Simulation summary

| crystal | space group | functional | result |
|---|---|---|---|
| Sc2Sb2Se3S3 | Pm | r2SCAN+D3(BJ) | directional harmonic mean hole mass ⟨1/mh*⟩⁻¹ 0.592 m0; mixing energy relative to ScSbSe3 and ScSbS3 in the P21/m structure 9.827 meV atom⁻¹ |
| Zr6C3N | C2 | PET-OMat-S (machine-learned potential) | S-wave velocity of the polycrystalline material 4.089 km/s; θD from the mean sound velocity 540.8 K |
| YZr2Zn | P4mm | r2SCAN | unit-cell edge length a 3.332 Å; cell length c 8.322 Å; theoretical density 6.053 g/cm³; avg. NN distance rNN 3.003 Å; smallest interatomic separation 2.888 Å |
| ordered Al2Se2.5S0.5 | Cm | LMBJ | calculated electronic band gap 2.66 eV |